DFT (r2SCAN) run on KInO (C2/m, #12) finished: EPC constant λ at an n-type doping level of 0.05 electrons/atom (r2SCAN) = 0.24, logarithmic average phonon frequency ω_log at a doping of 0.05 electrons per atom in r2SCAN = 15.9 meV, r2SCAN-based critical temperature for superconductivity in anisotropic theory under n-type doping of 0.05 electrons per atom = 0.0 K, SC transition temperature (r2SCAN, electron-doped, 0.05 e⁻/atom) = 0.0 K